Calculated properties

Si (Fd-3m, No. 227), Sc solute atom at an Si lattice site, coherent TB on (111),, charge -1 by r²SCAN (VASP) => Bader charge of Sc (on the site nearest the fault plane) 1.5 e, shortest Sc-Si distance (on the site nearest the fault plane) 2.598 Å, displacement of Sc off its site (on the site nearest the fault plane) 0.05 Å, Bader charge of Sc (far from the fault) 1.5 e, shortest Sc-Si distance (far from the fault) 2.595 Å, displacement of Sc off its site (far from the fault) 0.03 Å
C-type Sc2O3, N–vacancy complex (N_O–V_O), charge -1 by r²SCAN (remark: leaves out electrons in basins with no nucleus) => Bader charge of Sc (one atom 1.6 Å from the defect's centre) 1.84 e, Bader charge of Sc (one atom 1.7 Å from the defect's centre) 1.89 e, Bader charge of O (one atom 2.7 Å from the defect's centre) -1.39 e, Bader charge of O (one atom 2.8 Å from the defect's centre) -1.40 e, Bader charge of Sc (one atom 2.8 Å from the defect's centre) 2.03 e, Bader charge of O (one atom 2.9 Å from the defect's centre) -1.38 e
InSb (F-43m), Sc on In's site at the intrinsic stacking fault on (111), charge 0 by r²SCAN (VASP) => Bader charge of Sc (on the site nearest the fault plane) 1.6 e, shortest Sc-Sb distance (on the site nearest the fault plane) 2.851 Å, displacement of Sc off its site (on the site nearest the fault plane) 0.03 Å, Bader charge of Sc (far from the fault) 1.6 e, shortest Sc-Sb distance (far from the fault) 2.848 Å, displacement of Sc off its site (far from the fault) 0.01 Å
Ru (Fm-3m, No. 225), Sc_Ru at the (111) intrinsic stacking fault by r²SCAN (VASP) => Bader charge of Sc (on the site nearest the fault plane) 1.4 e, shortest Sc-Ru distance (on the site nearest the fault plane) 2.714 Å, displacement of Sc off its site (on the site nearest the fault plane) 0.06 Å, Bader charge of Sc (far from the fault) 1.5 e, shortest Sc-Ru distance (far from the fault) 2.753 Å, displacement of Sc off its site (far from the fault) 0.00 Å
Sc-atom interstitial in amorphous SiCN:H film material with hydrogen concentration of 39 at.%, charge +1, mean over cells' lowest sites by r²SCAN (remark: the glass is a bond-switching model) => Bader charge of Sc 1.91 e, net spin moment 0 μB